Formula & Space group & Functional & Atomic volume [A^3/atom] \\
\hline
C2 Cu1 N2 Te2 & P$\bar{1}$, triclinic & rVV10 & 21.6 \\